{"formula": "AlCl3 adsorbed on the α-quartz SiO2(0001) surface bearing 9.7 F atoms per nm²", "case": "undissociated, 0.70 molecules/nm²", "xc": "RPBE-D3//r2SCAN+rVV10", "remark": "not checked against measurements; counts from the monomer, though the vapour can be largely dimers", "energy of adsorption, negative when adsorption is favorable [eV]": -0.44}